Simulation summary

compound & space group & theory & remark & enthalpy of mixing ΔH$_{mix}$ from the Pmc21 end members CaPdP and SrPdP [meV/atom] \\
\hline
SrCaPd2P2 & Pmm2 & HISS & doubtful: the cell and its end members may not have kept one structure & 42.44 \\